Simulation summary

At the RPBE on r2SCAN+rVV10 geometries level, one Cr atom on free-standing pristine graphene, at 6% biaxial tension (remark: not checked against measurements; assumes that the spin changes freely) shows a penetration barrier through the sheet from the landing site of 3.60 eV.

According to r2SCAN+rVV10, a single Y atom on freestanding graphene with a double vacancy (remark: not checked against measurements; leaving the opening costs more) has a penetration barrier through the sheet from the landing site of 2.32 eV.

At the r2SCAN+rVV10 level, one Ag atom on free-standing monolayer h-BN with a four-atom hole (one N and its three neighbours) whose 6 rim atoms each carry one H (remark: not checked against measurements) shows a penetration barrier through the sheet from the landing site of 1.16 eV.

At the HSE06+rVV10 on r2SCAN+rVV10 geometries level, Pt single atom on defective free-standing 1H-MoS₂ monolayer with one missing Mo atom (remark: not checked against measurements; a trap on the path costs more to leave; leaving the opening costs more) shows a penetration barrier through the sheet from the landing site of 0.00 eV.

According to RPBE on r2SCAN+rVV10 geometries, a single Pd adatom on suspended single-layer 1H-MoS₂ in which one vertical S pair is replaced by O (remark: not checked against measurements) has a penetration barrier through the sheet from the landing site of 5.44 eV.

According to r2SCAN+rVV10, one W atom on free-standing monolayer 1H-WSe2 with one W vacancy (remark: not checked against measurements; the atom falls into the opening, which then holds it; leaving the opening costs more) has a penetration barrier from above, relative to the landing site of 0.00 eV and a bottom-to-top penetration barrier (E_b) from the as-landed adsorbed state of 0.00 eV.

According to r2SCAN+rVV10, one magnesium atom on a free-standing, defect-free graphene sheet (remark: not checked against measurements) has a penetration barrier through the sheet from the landing site of 10.17 eV.

At the HSE06+rVV10 on r2SCAN+rVV10 geometries level, Mo/1H-MoS₂ free-standing monolayer with a four-S vacancy cluster made of two adjacent empty columns (one Mo atom) (remark: not checked against measurements; a lower path may be missing; leaving the opening costs more) shows a penetration barrier through the sheet from the landing site of 1.92 eV and a through-sheet diffusion barrier from the deepest site of 2.15 eV.